Simulation summary

| formula | space group | system | theory | remark | surface energy γ [J m⁻²] |
|---|---|---|---|---|---|
| Mn2Fe | C2/c | (001) surface, 9.8 Å film | r2SCAN+rVV10 | doubtful: it includes the strain energy of another functional's geometry | 3.38 |
| Y4InSe3 | I4/mmm | (100) surface, 11.6 Å film | DFT-HSE06 | doubtful: it includes the strain energy of another functional's geometry | 0.59 |
| NaRhSe₂ | R3̄m | (112̄0) face, film thickness 5.7 Å | DFT-PBEsol | - | 0.87 |
| MnRhCoGa | F-43m | (110) surface, 6.2 Å film | DFT-PBEsol | - | 2.22 |
| ZrNb4Mn5 | P4/mmm | (110) surface, 8.6 Å film | DFT-r2SCAN | doubtful | 2.10 |
| nickel(III) fluoride | R3̄ | (112̄0) face, film thickness 7.2 Å | DFT-HSE06 | doubtful: it includes the strain energy of another functional's geometry | 0.27 |
| Ca₂MgS₃ | Immm | (100) face, film thickness 11.6 Å | rMS-RPBEl | doubtful: it includes the strain energy of another functional's geometry | 0.84 |
| hafnium diantimonide | I4/mcm | (101) face, film thickness 4.5 Å | optB88-vdW | doubtful: it includes the strain energy of another functional's geometry | 1.01 |
| Sc3Ir2In3 | P-62m | (10-10) surface, 12.8 Å film | r2SCAN+D3(BJ)-ATM+SOC | doubtful: it includes the strain energy of another functional's geometry | 1.84 |
| Rh₂Zn | I4/mmm | (001) face, film thickness 16.4 Å | r2SCAN+rVV10 | doubtful: it includes the strain energy of another functional's geometry | 3.13 |
| LaY2RhPd2Sn3 | Amm2 | (010) surface, 12.9 Å film | DFT-r2SCAN | - | 1.27 |
| Hf₂CuGe | P2₁/m | (010) face, film thickness 5.6 Å | r2SCAN+D3(BJ)-ATM | - | 2.26 |